DFT results

* MgBi2O4 in C2/m, on the lattice of CdBi2O4: hybrid DFT (HSE06) (remark: doubtful) average electron effective mass 0.52 m₀
* Ca$_{3}$In$_{2}$As$_{4}$ in C2/m: r²SCAN+SOC average electron effective mass 0.27 m₀